MgHgCd2Te4 (I-4)
functional: LDA
speed of sound (longitudinal, polycrystalline): 3.238 km/s
transverse wave speed c_T in a polycrystalline solid: 1.458 km/s
θ_D^el: 152.3 K

In2GaAl3P2N4 (P1)
functional: SevenNet-0 (machine-learned potential)
speed of sound (longitudinal, polycrystalline): 5.780 km/s
transverse wave speed c_T in a polycrystalline solid: 2.920 km/s
θ_D^el: 392.9 K